Computed values

Formula & Symmetry & Method & ΔE_f [eV atom⁻¹] \\
\hline
Al6P2As3Sb & Cm & r2SCAN & -0.58 \\
hexagonal ordered Ta0.5Nb0.5N & P-6m2 & rVV10+SOC & -1.18 \\